Computed values

Compound; System; Method; Remark; Vibrational frequency in the harmonic approximation [cm-1]
(0001) face of beta-Si₃N₄ carrying 6.0 NH₂ sites and 6.0 NH sites per nm²; "band of the N-H stretch of weakly hydrogen-bonded NH bonded to two Si (the lower in wavenumber of 2 such; one mode per cell) at the reacting site before the step N-HfCl3* + NH3 → N-HfCl2(NH2)* + HCl (earlier: HfCl4 binds at N-H and loses Cl as HCl), cell area 1.5 nm²"; PBEsol; such values missed their lab check in r2SCAN+rVV10; 3158